r²SCAN run on RhIn₃ in P4₂/mnm, under 6 GPa finished: (V − V0)/V0 = -5.780 %
r²SCAN run on Nb₄Ta₃Mo₂ in P3̄m1, under 6 GPa finished: (V − V0)/V0 = -2.763 %
r²SCAN+rVV10 run on Si₇C₅Ge₂ in R3m, under 1 GPa finished: (V − V0)/V0 = -1.157 %
GGA-PBEsol run on NiCo₅Ge₃ in P6₃/mcm, under 6 GPa finished: (V − V0)/V0 = -2.519 %
r²SCAN run on Zr3InN2 in P63/mmc, at 12 GPa finished: (V − V0)/V0 = -5.971 %
r²SCAN run on Ga₄NAs₂P in R3m, under 7.5 GPa finished: (V − V0)/V0 = -7.047 %
r²SCAN run on BeMnS₂ in I4̄2d, under 1.5 GPa finished: (V − V0)/V0 = -1.852 %
r²SCAN+rVV10 run on Si₆C₅Sn in P3m1, under 0.5 GPa finished: (V − V0)/V0 = -0.631 %